Computed values

When SrAl2HfO6 (space group P4/mmm) (with the lattice vectors of BaAl2HfO6) is calculated with DFT (PBEsol) (remark: doubtful), the hole mass (harmonic mean over directions) is 0.845 m_e.